Calculated properties

Crystal & Space group & Theory & Result \\
\hline
orthorhombic CdYCsF$_{6}$ & Imma, no. 74 & r2SCAN with spin–orbit coupling & valence-band spin splitting 0.00 meV; valence-band spin-splitting coefficient α 0.00 eV Å; magnitude of the conduction-band spin splitting 0.00 meV; conduction band spin splitting parameter α$_{c}$ 0.00 eV Å \\
tetragonal In$_{2}$RaTe$_{4}$ & I422, no. 97 & r2SCAN with spin–orbit coupling & valence-band spin splitting 1 meV; valence-band spin-splitting coefficient α 0.05 eV Å; magnitude of the conduction-band spin splitting 0.00 meV \\
orthorhombic ZrAg$_{2}$Rb$_{2}$S$_{4}$ & C222, no. 21 & r2SCAN with spin–orbit coupling & valence-band spin splitting 11 meV; magnitude of the conduction-band spin splitting 0.00 meV \\
BaMgBe2Cl8 & R-3 & r2SCAN with spin–orbit coupling & valence-band spin splitting 0.00 meV; valence-band spin-splitting coefficient α 0.00 eV Å; magnitude of the conduction-band spin splitting 0.00 meV; conduction band spin splitting parameter α$_{c}$ 0.00 eV Å \\